Simulation summary

r²SCAN+U shifted to the HSE06 gap run on LiMoP₂O₇ (P2₁, #4) finished: RI (long-wavelength limit) = 1.69, high-frequency dielectric constant ε∞ = 2.86, refractive index at 589 nm = 1.71, Δn (long-wavelength limit) = 0.026, birefringence at 589 nm = 0.028, constringence = 48
r²SCAN+rVV10 shifted to the HSE06 gap run on PbYCuTe3 (Cmcm) finished: RI (long-wavelength limit) = 3.47, high-frequency dielectric constant ε∞ = 12.1, refractive index at 589 nm = 4.50, Δn (long-wavelength limit) = 0.208, birefringence at 589 nm = 0.339, E_onset (direct absorption, α = 1/μm) = 1.77 eV